According to r2SCAN, Sc2Ir5InB2 in P4/mbm, #127 has a bulk modulus of 233 GPa.
According to r2SCAN, La2Pt2Zn in P4/mbm, #127 has a formation energy of -1.01 eV/atom.
According to r2SCAN, Ba2CaCrO6 in Fm-3m, #225 has a bulk modulus of 125 GPa.
At the r2SCAN level, Ta4Ni2N in Fd-3m, #227 shows an interband ε2 (0.5 eV) of 47, an interband ε2 (0.75 eV) of 47, an interband ε2 (1 eV) of 40, an interband ε2 (1.25 eV) of 31, an interband ε2 (1.5 eV) of 25 and an interband ε2 (2 eV) of 24.
According to r2SCAN, rubidium ozonide in P21, #4 has a distance to the next valence band of its spin of 0.88 eV.
According to r2SCAN, Sc2MgRh4Al in P4/mmm has a mean Bader basin volume (Sc) of 9.5 Å³, a mean Bader basin volume (Mg) of 5.2 Å³, a mean Bader basin volume (Rh) of 22.5 Å³ and a mean Bader basin volume (Al) of 7.4 Å³.
At the r2SCAN shifted to the HSE06 gap level, Li2NbVS4 in P-6m2, #187 shows a refractive index at long wavelengths of 3.50, an electronic permittivity of 12.2, a refractive index at 589 nm of 4.30, a birefringence at long wavelengths of 1.045, a birefringence at 589 nm of 1.949 and an onset of direct absorption at 1 per μm of 0.88 eV.
At the r2SCAN+rVV10 level, La4Te3S in R-3m, #166 shows a wavelength (dip in reflectance) of 480 nm and a reflectance (dip in reflectance) of 14 %.